{"compound": "amorphous SiO2 with 4.1 OH per nm²", "system": "surface O atom (bonded to Si, and to Zn of the adsorbate; 0.5 Å below the adsorbate-free surface's top heavy atom; one of 2 alike) beside the adsorbed product of the step O-H* + O-ZnMe* → (O)2Zn* + CH4 (earlier: ZnMe2 binds at O-H and loses Me as CH4), coverage 0.69 per nm²", "method": "PBEsol ΔSCF on r²SCAN+rVV10 geometries", "remark": "its lab check passed, but had no case like this; one small patch, and a learned potential made the glass; the surface is metastable, as it has a lower form; the product may have lower forms", "O 1s core-level binding energy (CLBE, from the surface's pre-adsorption vacuum level, aligned to one measured peak) [eV]": 536.97, "oxygen 1s core-electron binding energy shift (ΔCEBE) from the same level in the substrate [eV]": -1.20}
{"compound": "clean monoclinic HfO2(-111) slab", "system": "O atom (bonded to C and Si, and to Hf of the surface; one of 3 alike) of intact adsorbed Si(OEt)4, adsorbate coverage of 0.76 per nm²", "method": "PBEsol ΔSCF on r²SCAN+rVV10 geometries", "remark": "its lab check passed, but had no case like this", "O 1s core-level binding energy (CLBE, from the surface's pre-adsorption vacuum level, aligned to one measured peak) [eV]": 537.89, "oxygen 1s core-electron binding energy shift (ΔCEBE) from the same level in the substrate [eV]": 2.24}